Simulation summary

compound	space group	case	expt.	theory	remark	result
BaSnSeTe	Pmm2	-	-	HSE06 hybrid DFT	-	computed smallest direct gap 1.032 eV
AgIr2Cu	P4/mmm	-	-	r2SCAN+rVV10	-	volume 14.3 Å³/atom
GaAl2P2As	P3m1	-	-	DFT-LDA	-	formation energy -0.49 eV/atom
Sr2SCl2	P-3m1	-	-	rVV10	doubtful: it relaxed to a cell whose proportions differ from the given one's by over 8%	mean electron effective mass 0.58 m_e
ScHf2NbO8	I-4	-	-	DFT (PBEsol)	without LO-TO splitting	highest zone-center phonon frequency 780 cm-1
Zr8TaW	P-1	-	-	HSE06 hybrid DFT	doubtful: the cell and its end members may not have kept one structure	energy of mixing from Zr4W and Zr4Ta in the I4/m structure -8.756 meV/atom
Rb3Cd2Cl7	I4/mmm	-	-	optB88-vdW	-	bulk modulus 26 GPa
LaYS2	R-3m	-	-	r2SCAN+rVV10	-	formation energy -2.46 eV/atom
MgZn4SSe4	R3m	-	-	DFT (PBEsol)	-	computed band gap 1.39 eV
AlTaW4	Cmmm	-	-	HSE06 hybrid DFT	-	density of states within about 0.2 eV of the Fermi level 0.462 states/eV per atom; shear modulus (Hill average) 112.0 GPa; Young's modulus (Hill average) 292.7 GPa; Poisson's ratio (Hill average) 0.307; longitudinal speed of sound in a polycrystal 4.978 km/s; transverse speed of sound in a polycrystal 2.627 km/s
ScAgSe2	R3m	+1.5% strain applied along the [0001] axis	-	N12-SX	-	computed smallest direct gap 2.234 eV
Cs3Ag3Sb2	R-3m	-	-	DFT-LDA	doubtful: it includes the strain energy of another functional's geometry	formation energy -0.31 eV/atom
LuInC3N6	R3c	-	-	r2SCAN meta-GGA	-	hole mass (harmonic mean over directions) 1.312 m_e; highest zone-centre vibration of the computed cell 2264 cm⁻¹; energy of mixing from Lu2C3N6 and In2C3N6 in the R-3c structure 7.623 meV/atom
InGaY2N4	R3m	-	-	PET-MAD-S 1.6 (machine-learned potential)	-	bulk modulus 125 GPa
TiTaNbIr	F-43m	-	-	mBEEF	-	formation energy -0.53 eV/atom
HfO2	P4_2/nmc	biaxially strained by +3% in the (110) plane	unstrained HfO2 (monoclinic, P21/c): band gap 5.7 eV	HSE06 hybrid DFT	-	computed band gap 6.29 eV